{"compound": "a 2-atom Ni cluster on hydroxylated monoclinic HfO2(-111), with 2.3 terminal OH and 2.3 bridging OH per nm²", "system": "lowest heaped or upright form", "method": "r2SCAN+rVV10", "remark": "the heaped form may be barely stable, or a saddle", "shortest Ni-Ni distance within the cluster [Å]": 2.19, "shortest distance to a surface O atom [Å]": 1.99, "net Bader charge on the cluster [e]": 0.07, "net Hirshfeld spin moment on the cluster [μB]": 2.1, "adhesion energy against the free cluster frozen in this shape (positive if bound) [eV]": 2.02}